Ba5InGa2(1 0 1) surface in I4/mcm, outermost layer Ba, subsurface Ga by r2SCAN meta-GGA => work function φ 2.46 eV
GeV2O6(0 1 -1) surface in P-1, outermost layer a half layer of O, subsurface VO by r2SCAN meta-GGA => work function φ 6.03 eV
Dy2CoGa8(1 0 1) surface in P4/mmm, outermost layer Ga, subsurface Dy by r2SCAN meta-GGA => work function φ 3.43 eV
YPt2Ge2(1 1 2) surface in P4/nmm, outermost layer PtGe, subsurface Y2Pt2Ge2 by r2SCAN meta-GGA => work function φ 4.24 eV
Cu2MnAlSe4(1 1 0) surface in I-4, outermost layer CuMnSe2, subsurface CuAlSe2 by r2SCAN meta-GGA => work function φ 5.59 eV
AgCu2SbTe4(0 0 1) surface in I-42m, outermost layer AgSb, subsurface 2 Te by r²SCAN+rVV10 => work function φ 4.70 eV
Ta2AuAl(1 0 1) surface in I4/mmm, outermost layer Au, subsurface Ta by r2SCAN meta-GGA => work function φ 4.61 eV
LaSi2P6(1 1 0) surface in Cmc2_1, outermost layer 2 P, subsurface LaSiP by r2SCAN meta-GGA => work function φ 4.86 eV
Li2Sr3(0 0 1) surface in P4_2/mnm, outermost layer a half layer of Li, subsurface 2 Sr by r2SCAN meta-GGA => work function φ 2.70 eV
SrMnCuGe2 in I-4m2, (101) surface, ending in half a plane of Sr over Cu by r2SCAN meta-GGA => work function φ 2.82 eV
TaSi(1 0 1) surface in Immm, outermost layer Ta, subsurface 2 Si by r2SCAN meta-GGA => work function φ 3.34 eV
BaCuSi(1 1 0) surface in P2_13, outermost layer a half layer of Ba, subsurface BaCuSi by r2SCAN meta-GGA => work function φ 2.00 eV
BaFe2IrO6(O2) in P-1, (0 0 1)-oriented surface, outermost layer a half layer of Ba, subsurface O by r2SCAN meta-GGA => work function φ 3.42 eV
Ca2NiO4(1 0 1) surface in I4/mmm, outermost layer a half layer of NiO, subsurface O by r2SCAN meta-GGA => work function φ 5.52 eV
ZrSnBi(1 0 1) surface in P4/nmm, outermost layer Bi, subsurface Sn by r²SCAN+rVV10 => work function φ 4.58 eV
Co13Ga3(0 1 1) surface in Amm2, outermost layer Co3Ga, subsurface 4 Co by r2SCAN meta-GGA => work function φ 4.37 eV
HfTiN in Cmmm, (010) surface, ending in Hf over Hf by r2SCAN meta-GGA => work function φ 3.60 eV
Ca2Pd3In(01-12) surface in R-3m, outermost layer Ca, subsurface 2 Pd by r2SCAN meta-GGA => work function φ 2.76 eV
Ti6PdSb(1 1 0) surface in Pm-3, outermost layer a half layer of PdSb, subsurface 2 Ti by r2SCAN meta-GGA => work function φ 3.90 eV
Sc3Co2Ge3(0 1 0) surface in Cmcm, outermost layer 2 Sc, subsurface 2 Ge by r2SCAN meta-GGA => work function φ 3.41 eV
Y3NiAl3Ge2(10-10) surface in P-62m, outermost layer Y, subsurface Ge by r2SCAN meta-GGA => work function φ 3.03 eV
Sc3Se in Cmcm, (010) surface, ending in Se over 2 Sc by r2SCAN meta-GGA => work function φ 3.50 eV
HfZrMnRh(1 0 0) surface in P4mm, outermost layer MnRh, subsurface HfZr by r2SCAN meta-GGA => work function φ 4.12 eV
Ba2Pd2Ga3(2 0 -1) surface in C2/m, outermost layer Ba, subsurface Ga by r2SCAN meta-GGA => work function φ 2.01 eV